{"formula": "PbO", "case": "freestanding sheet", "xc": "PW91", "EA [eV]": 1.84}
{"formula": "PtSe2", "case": "sheet", "xc": "DFT-LDA", "EA [eV]": 4.30}
{"formula": "MoTe2", "case": "freestanding sheet, +1.5% in-plane biaxial strain", "xc": "DFT (PBE)", "EA [eV]": 3.98}
{"formula": "Ta2NiS5", "case": "sheet", "xc": "r2SCAN meta-GGA", "EA [eV]": 5.43}
{"formula": "CdMgCl4", "case": "freestanding sheet", "xc": "rSCAN", "EA [eV]": 3.65}
{"formula": "Sb2SeTe2", "case": "sheet, +3% uniaxial strain along a shortest lattice vector", "xc": "DFT (PBE)", "EA [eV]": 4.61}
{"formula": "Mo2SSe3", "case": "freestanding sheet", "xc": "DFT (PBE)", "remark": "doubtful", "EA [eV]": 3.68}
{"formula": "GeS2", "case": "sheet", "xc": "DFT (PBEsol)", "EA [eV]": 4.12}
{"formula": "HfSSe", "case": "freestanding sheet", "xc": "RPBE", "remark": "doubtful", "EA [eV]": 4.80}
{"formula": "In2SeS", "case": "freestanding sheet", "xc": "r2SCAN meta-GGA", "remark": "doubtful", "EA [eV]": 4.44}
{"formula": "GeAs2STe3", "case": "sheet", "xc": "DFT-LDA", "remark": "doubtful", "EA [eV]": 4.87}
{"formula": "InBCO", "case": "freestanding sheet", "xc": "DFT-LDA", "remark": "doubtful", "EA [eV]": 6.81}
{"formula": "MoO2", "case": "sheet, +4% biaxial strain in its plane", "xc": "DFT (PBE)", "EA [eV]": 6.19}
{"formula": "Hf3Se5Te", "case": "freestanding sheet, uniaxial Δa/a0 = +1.6% at fixed transverse dimensions, with a the shortest lattice vector", "xc": "DFT-LDA", "EA [eV]": 5.18}
{"formula": "WMoO6", "case": "sheet, +1% uniaxial strain along a shortest lattice vector", "xc": "PBEsol+U", "remark": "doubtful", "EA [eV]": 6.83}
{"formula": "CrSBr", "case": "freestanding sheet, uniaxial strain εyy = +2.4%, y in-plane and ⊥ shortest lattice vector", "xc": "WC", "EA [eV]": 5.61}